Calculated properties

Crystal	Space group	Theory	Rigidity modulus [GPa]	Tensile modulus [GPa]
VTaCa2O6	P21/c	r²SCAN	98	250
CuNi2Li6N3	R-3	r²SCAN	46	116
MnCoNi2Si2	P-3m1	r²SCAN	93	240
CoTeO4	I41md	r²SCAN+U	79	205
Sn2MgSb2	R-3m	r²SCAN+rVV10	27	69
MoLaO3	Pnma	r²SCAN+U	69	183
MgOs2O6	C2/m	r²SCAN	98	245
Ti3ON3	I-43m	r²SCAN	126	305
Fe(AsF6)2F	Pnma	r²SCAN+U+rVV10	7	19
Ta4V13Cr3B16	I4/m	r²SCAN	221.8	521
La2Ni2In	Pbam	r²SCAN	26	69
MnCo3Ga12	Amm2	r²SCAN	68	170